Calculated properties

| Compound | System | Functional | Remark | Result |
|---|---|---|---|---|
| the aqueous equilibrium [Ge(OH)6]²⁻ + C2H4O2 ⇌ [Ge(C2H3O2)(OH)5]²⁻ + H2O | ligand, in any protonation state: acetate | PBE0-D3(BJ)/SMD//B3LYP-D4 with no outer waters | not checked against measurements, and ωB97M-V/SMD's mean absolute error on binding constants is 8.1 log units | common logarithm of the reaction equilibrium constant at 25 °C 7.0 |
| aqueous equilibrium [AsO2(OH)2]⁻ + C2H5NO2 + H2O ⇌ [As(C2H4NO2)(OH)5]⁻ | ligand, in any protonation state: glycinate | r2SCAN-D4/SMD//B3LYP-D4 with no outer waters | not checked against measurements, and ωB97M-V/SMD's mean absolute error on binding constants is 8.1 log units | common logarithm of the reaction equilibrium constant at 25 °C -7.1 |
| [Ru(OH)4(H2O)2](aq) + HF(aq) = [RuF(OH)3(H2O)2](aq) + H2O | - | LC-ωPBE-D3(BJ)/SMD//B3LYP-D4 with no outer waters | not checked against measurements, and ωB97M-V/SMD's mean absolute error on binding constants is 8.1 log units | common logarithm of the reaction equilibrium constant at 25 °C 8.3 |
| the aqueous equilibrium [Ti(OH)4(H2O)2] + C3H7NO2 ⇌ [Ti(C3H6NO2)(OH)3(H2O)] + 2 H2O | ligand, in any protonation state: β-alaninate | PBE0-D3(BJ)/SMD//B3LYP-D4 with 12 explicit outer waters | not checked against measurements, and ωB97M-V/SMD's mean absolute error on binding constants is 1.8 log units | common logarithm of the reaction equilibrium constant at 25 °C 5.0 |
| aqueous equilibrium [CrO3Cl]⁻ + Cl⁻ + H⁺ ⇌ [CrO2Cl2(OH)]⁻ | - | ωB97M-V/SMD//B3LYP-D4 with 12 explicit outer waters plus a DLPNO-CCSD(T) correction found without them | not checked against measurements, and ωB97M-V/SMD's mean absolute error on binding constants is 1.8 log units; a large T1 diagnostic; a species often fell apart among outer waters | common logarithm of the reaction equilibrium constant at 25 °C -9.2 |
| [TiF3(OH)(H2O)2](aq) + HF(aq) = [TiF4(H2O)2](aq) + H2O | - | r2SCAN-D4/SMD//B3LYP-D4 with 12 explicit outer waters | not checked against measurements, and ωB97M-V/SMD's mean absolute error on binding constants is 1.8 log units | common logarithm of the reaction equilibrium constant at 25 °C 3.9 |
| the aqueous equilibrium [MoO3(OH)]⁻ + C2H2O4 ⇌ [MoO2(C2O4)(OH)(H2O)]⁻ | ligand, in any protonation state: oxalate | DLPNO-CCSD(T)/CBS//B3LYP-D4 plus ωB97M-V/SMD solvation with no outer waters | not checked against measurements, and ωB97M-V/SMD's mean absolute error on binding constants is 8.1 log units | common logarithm of the reaction equilibrium constant at 25 °C 7.2 |
| [MoO2(C3H3O4)(OH)(H2O)](aq) + C3H4O4(aq) = [MoO2(C3H3O4)2(H2O)](aq) + H2O | ligand, in any protonation state: malonate | ωB97M-V/C-PCM//B3LYP-D4 with no outer waters | not checked against measurements, and ωB97M-V/SMD's mean absolute error on binding constants is 8.1 log units | common logarithm of the reaction equilibrium constant at 25 °C -2.8 |
| ligand exchange [Ti(OH)4(H2O)2] + C2H4O3 → [Ti(C2H3O3)(OH)3(H2O)] + 2 H2O in water | ligand, in any protonation state: glycolate | r2SCAN-D4/SMD//B3LYP-D4 with no outer waters | not checked against measurements, and ωB97M-V/SMD's mean absolute error on binding constants is 8.1 log units | common logarithm of the reaction equilibrium constant at 25 °C 7.5 |
| aqueous equilibrium [ReO3(OH)(H2O)] + Cl⁻ + H⁺ ⇌ [ReO3Cl(H2O)2] | - | PBE0-D3(BJ)/SMD//B3LYP-D4 with 12 explicit outer waters | not checked against measurements, and ωB97M-V/SMD's mean absolute error on binding constants is 1.8 log units; a species may have a lower form | common logarithm of the reaction equilibrium constant at 25 °C -5.7 |
| the aqueous equilibrium [Sn(OH)4(H2O)2] + H4SiO4 ⇌ [Sn(H3SiO4)(OH)3(H2O)2] + H2O | ligand, in any protonation state: silicate | r2SCAN-D4/SMD//B3LYP-D4 with no outer waters | not checked against measurements, and ωB97M-V/SMD's mean absolute error on binding constants is 8.1 log units | common logarithm of the reaction equilibrium constant at 25 °C 2.0 |
| [Ti(OH)4(H2O)2](aq) + H3PO4(aq) = [TiO(HPO4)(H2O)4](aq) + H2O | ligand, in any protonation state: phosphate | ωB97M-V/C-PCM//B3LYP-D4 with no outer waters | not checked against measurements, and ωB97M-V/SMD's mean absolute error on binding constants is 8.1 log units | common logarithm of the reaction equilibrium constant at 25 °C 3.5 |
| substitution of NH3 for H2O in aqueous [RuO(H2O)5]²⁺ to form [RuO(NH3)(H2O)4]²⁺ | - | PBE0-D3(BJ)/SMD//B3LYP-D4 with 12 explicit outer waters | not checked against measurements, and ωB97M-V/SMD's mean absolute error on binding constants is 1.8 log units | common logarithm of the reaction equilibrium constant at 25 °C 9.2 |
| [Si(OH)4](aq) + C6H6O3(aq) = [Si(C6H5O3)(OH)3](aq) + H2O | ligand, in any protonation state: maltolate | ωB97M-V/SMD//B3LYP-D4 with 12 explicit outer waters plus a DLPNO-CCSD(T) correction found without them | not checked against measurements, and ωB97M-V/SMD's mean absolute error on binding constants is 1.8 log units | common logarithm of the reaction equilibrium constant at 25 °C -2.1 |
| reaction [MoCl(OH)3(H2O)2] + Cl⁻ + H⁺ ⇌ [MoOCl2(H2O)3] + H2O in aqueous solution | - | ωB97M-V/SMD//B3LYP-D4 with no outer waters and a literature proton hydration energy | not checked against measurements, and ωB97M-V/SMD's mean absolute error on binding constants is 8.1 log units | common logarithm of the reaction equilibrium constant at 25 °C 7.5; ΔrG⦵(25 °C) -42.9 kJ mol⁻¹ |
| reaction [Zr(OH)4(H2O)2] + C2F3O2⁻ + H⁺ ⇌ [Zr(C2F3O2)(OH)3(H2O)2] + H2O in aqueous solution | ligand, in any protonation state: trifluoroacetate | ωB97M-V/SMD//B3LYP-D4 with 12 explicit outer waters | not checked against measurements, and ωB97M-V/SMD's mean absolute error on binding constants is 1.8 log units | common logarithm of the reaction equilibrium constant at 25 °C 7.1; ΔrG⦵(25 °C) -40.4 kJ mol⁻¹ |
| reaction [Zr(OH)4(H2O)2] + NCS⁻ + H⁺ ⇌ [Zr(NCS)(OH)3(H2O)2] + H2O in aqueous solution | ligand, in any protonation state: thiocyanate | PBE0-D3(BJ)/SMD//B3LYP-D4 with 12 explicit outer waters | not checked against measurements, and ωB97M-V/SMD's mean absolute error on binding constants is 1.8 log units | common logarithm of the reaction equilibrium constant at 25 °C 4.7 |
| [Hf(C2H3O2)(OH)3(H2O)2](aq) + C2H4O2(aq) = [Hf(C2H3O2)2(OH)2(H2O)2](aq) + H2O | ligand, in any protonation state: acetate | r2SCAN-D4/SMD//B3LYP-D4 with no outer waters | not checked against measurements, and ωB97M-V/SMD's mean absolute error on binding constants is 8.1 log units | common logarithm of the reaction equilibrium constant at 25 °C 2.6 |
| ligand exchange [WO2(OH)2(H2O)2] + C2H6O2 → [WO2(C2H5O2)(OH)(H2O)] + 2 H2O in water | ligand, in any protonation state: ethylene glycol | ωB97M-V/C-PCM//B3LYP-D4 with no outer waters | not checked against measurements, and ωB97M-V/SMD's mean absolute error on binding constants is 8.1 log units | common logarithm of the reaction equilibrium constant at 25 °C 3.7 |
| reaction [VO2(H2O)4]⁺ + HF ⇌ [VOF(OH)(H2O)3]⁺ + H2O in aqueous solution | - | PBE0-D3(BJ)/SMD//B3LYP-D4 with 12 explicit outer waters | not checked against measurements, and ωB97M-V/SMD's mean absolute error on binding constants is 1.8 log units | common logarithm of the reaction equilibrium constant at 25 °C 0.8 |
| [Zr(OH)4(H2O)2](aq) + HF(aq) = [ZrF(OH)3(H2O)2](aq) + H2O | - | r2SCAN-D4/SMD//B3LYP-D4 with no outer waters | not checked against measurements, and ωB97M-V/SMD's mean absolute error on binding constants is 8.1 log units | common logarithm of the reaction equilibrium constant at 25 °C 12.1 |
| the aqueous equilibrium [WO4]²⁻ + C6H6O2 ⇌ [WO3(C6H4O2)(H2O)]²⁻ | ligand, in any protonation state: catecholate | ωB97M-V/SMD//B3LYP-D4 with 12 explicit outer waters plus a DLPNO-CCSD(T) correction found without them | not checked against measurements, and ωB97M-V/SMD's mean absolute error on binding constants is 1.8 log units | common logarithm of the reaction equilibrium constant at 25 °C 5.2 |
| addition of neutral C4H6O6 to [Sb(OH)3] yielding [Sb(C4H4O6)(OH)(H2O)2] in aqueous medium | ligand, in any protonation state: L-tartrate | ωB97M-V/SMD//B3LYP-D4 with 12 explicit outer waters | not checked against measurements, and ωB97M-V/SMD's mean absolute error on binding constants is 1.8 log units | common logarithm of the reaction equilibrium constant at 25 °C 6.2; ΔrG⦵(25 °C) -35.5 kJ mol⁻¹ |
| reaction [Zr(OH)4(H2O)2] + Br⁻ + H⁺ ⇌ [ZrBr(OH)3(H2O)2] + H2O in aqueous solution | - | ωB97M-V/SMD//B3LYP-D4 with 12 explicit outer waters | not checked against measurements, and ωB97M-V/SMD's mean absolute error on binding constants is 1.8 log units | common logarithm of the reaction equilibrium constant at 25 °C 0.8; ΔrG⦵(25 °C) -4.7 kJ mol⁻¹ |